First-principles data

triclinic C14H12O5 [P-1] by r²SCAN+rVV10 => mean Bader basin volume (C) 8.7 Å³, mean Bader basin volume (H) 6.4 Å³, mean Bader basin volume (O) 16.0 Å³
monoclinic Ca3Au4Zn2 [C2/m] by DFT-r2SCAN => mean Bader basin volume (Ca) 14.0 Å³, mean Bader basin volume (Au) 30.0 Å³, mean Bader basin volume (Zn) 17.5 Å³
monoclinic C13H10CuN2O4 [P21] by r²SCAN+rVV10 => mean Bader basin volume (N) 15.6 Å³, mean Bader basin volume (H) 6.0 Å³, mean Bader basin volume (Cu) 9.9 Å³, mean Bader basin volume (C) 9.2 Å³, mean Bader basin volume (O) 15.3 Å³
tetragonal LaMgZr2 [P4mm] by DFT-r2SCAN => mean Bader basin volume (La) 30.9 Å³, mean Bader basin volume (Mg) 17.6 Å³, mean Bader basin volume (Zr) 28.0 Å³
Ca2ScPd4Sn3 [P-4m2] by DFT-r2SCAN => mean Bader basin volume (Ca) 15.2 Å³, mean Bader basin volume (Sc) 12.7 Å³, mean Bader basin volume (Pd) 25.8 Å³, mean Bader basin volume (Sn) 25.3 Å³
AgSeS [P2/m] by DFT-r2SCAN => mean Bader basin volume (Ag) 18.2 Å³, mean Bader basin volume (Se) 25.0 Å³, mean Bader basin volume (S) 22.6 Å³
orthorhombic ZnVO3 [Pnma] by r²SCAN+U => mean Bader basin volume (Zn) 8.9 Å³, mean Bader basin volume (V) 6.8 Å³, mean Bader basin volume (O) 10.8 Å³
tetragonal SrRhIrGa2 [I-4m2] by DFT-r2SCAN => mean Bader basin volume (Sr) 17.9 Å³, mean Bader basin volume (Rh) 20.9 Å³, mean Bader basin volume (Ir) 24.2 Å³, mean Bader basin volume (Ga) 16.5 Å³
tetragonal SrGe3 [I4/mmm] by DFT-r2SCAN => mean Bader basin volume (Sr) 19.6 Å³, mean Bader basin volume (Ge) 23.9 Å³
monoclinic BaCaMnF7 [P21/c] by r²SCAN+U => mean Bader basin volume (Ba) 24.0 Å³, mean Bader basin volume (Ca) 11.5 Å³, mean Bader basin volume (Mn) 7.6 Å³, mean Bader basin volume (F) 14.2 Å³
Ta4FeCu [P4/mcc] by DFT-r2SCAN => mean Bader basin volume (Ta) 16.5 Å³, mean Bader basin volume (Fe) 14.2 Å³, mean Bader basin volume (Cu) 14.7 Å³
monoclinic Li3Ag2NpS6 [C2/m] by DFT-r2SCAN => mean Bader basin volume (Li) 3.7 Å³, mean Bader basin volume (Ag) 17.4 Å³, mean Bader basin volume (Np) 17.1 Å³, mean Bader basin volume (S) 26.6 Å³
tetragonal Sr6Ca2Mg [P42/mnm] by DFT-r2SCAN => mean Bader basin volume (Sr) 36.9 Å³, mean Bader basin volume (Ca) 74.1 Å³, mean Bader basin volume (Mg) 71.4 Å³
rhombohedral Mn3PaSe6 [R3] by DFT-r2SCAN => mean Bader basin volume (Mn) 12.3 Å³, mean Bader basin volume (Pa) 20.1 Å³, mean Bader basin volume (Se) 30.5 Å³
monoclinic Na2InNpSe4 [P2/m] by r²SCAN+rVV10 => mean Bader basin volume (Na) 9.6 Å³, mean Bader basin volume (In) 17.6 Å³, mean Bader basin volume (Np) 21.6 Å³, mean Bader basin volume (Se) 36.0 Å³
BiNiO3 [R-3] by r²SCAN+U => mean Bader basin volume (Bi) 15.8 Å³, mean Bader basin volume (Ni) 9.3 Å³, mean Bader basin volume (O) 12.6 Å³
monoclinic NaLuPdO3 [C2/m] by DFT-r2SCAN => mean Bader basin volume (Na) 8.3 Å³, mean Bader basin volume (Lu) 12.1 Å³, mean Bader basin volume (Pd) 16.0 Å³, mean Bader basin volume (O) 13.4 Å³
monoclinic C8H6O2 [P21/c] by r²SCAN+rVV10 => mean Bader basin volume (C) 9.7 Å³, mean Bader basin volume (H) 5.8 Å³, mean Bader basin volume (O) 18.2 Å³
CuMn(SeO4)2 [C2/m] by r²SCAN+U => mean Bader basin volume (Cu) 10.4 Å³, mean Bader basin volume (Mn) 10.3 Å³, mean Bader basin volume (Se) 7.8 Å³, mean Bader basin volume (O) 13.9 Å³
monoclinic C4H14F6N2O6P2U2 [P21/c] by r²SCAN+rVV10 => mean Bader basin volume (N) 10.6 Å³, mean Bader basin volume (H) 5.0 Å³, mean Bader basin volume (U) 15.9 Å³, mean Bader basin volume (C) 7.9 Å³, mean Bader basin volume (P) 3.6 Å³, mean Bader basin volume (O) 15.9 Å³
orthorhombic Rb2NaInSb2 [Ibam] by r²SCAN+rVV10 => mean Bader basin volume (Rb) 32.6 Å³, mean Bader basin volume (Na) 10.7 Å³, mean Bader basin volume (In) 25.7 Å³, mean Bader basin volume (Sb) 56.9 Å³
hexagonal Li2IrSi3 [P63/mmc] by DFT-r2SCAN => mean Bader basin volume (Li) 3.4 Å³, mean Bader basin volume (Ir) 26.3 Å³, mean Bader basin volume (Si) 17.2 Å³
Ni7GaSb2 [I4/mmm] by DFT-r2SCAN => mean Bader basin volume (Ni) 12.3 Å³, mean Bader basin volume (Ga) 11.0 Å³, mean Bader basin volume (Sb) 19.9 Å³
monoclinic Na2Bi(AsO4)(CO3) [P21/m] by DFT-r2SCAN => mean Bader basin volume (Na) 9.2 Å³, mean Bader basin volume (Bi) 19.3 Å³, mean Bader basin volume (C) 3.5 Å³, mean Bader basin volume (As) 8.0 Å³, mean Bader basin volume (O) 17.2 Å³
tetragonal K2CrBr4 [P4/mmm] by r²SCAN+U+rVV10 => mean Bader basin volume (K) 21.4 Å³, mean Bader basin volume (Cr) 17.9 Å³, mean Bader basin volume (Br) 39.6 Å³
monoclinic NiP2O6 (nickel metaphosphate) [C2/c] by r²SCAN+U => mean Bader basin volume (Ni) 8.7 Å³, mean Bader basin volume (P) 2.8 Å³, mean Bader basin volume (O) 14.2 Å³
Li3Pd4Sb [I4/mmm] by DFT-r2SCAN => mean Bader basin volume (Li) 3.1 Å³, mean Bader basin volume (Pd) 21.8 Å³, mean Bader basin volume (Sb) 18.6 Å³
ZnFe5O8 [I-4m2] by r²SCAN+U => mean Bader basin volume (Zn) 10.9 Å³, mean Bader basin volume (Fe) 8.3 Å³, mean Bader basin volume (O) 12.5 Å³
Cr5GeB2 [I4/mcm] by DFT-r2SCAN => mean Bader basin volume (Cr) 10.3 Å³, mean Bader basin volume (Ge) 16.8 Å³, mean Bader basin volume (B) 9.7 Å³
Mg12RhZn6 [R-3] by DFT-r2SCAN => mean Bader basin volume (Mg) 8.9 Å³, mean Bader basin volume (Rh) 34.7 Å³, mean Bader basin volume (Zn) 35.5 Å³
TaRh2Pd [P4/mmm] by DFT-r2SCAN => mean Bader basin volume (Ta) 12.5 Å³, mean Bader basin volume (Rh) 15.5 Å³, mean Bader basin volume (Pd) 15.1 Å³
tetragonal MgCo4Ge6 [I-42m] by DFT-r2SCAN => mean Bader basin volume (Mg) 6.1 Å³, mean Bader basin volume (Co) 12.9 Å³, mean Bader basin volume (Ge) 17.0 Å³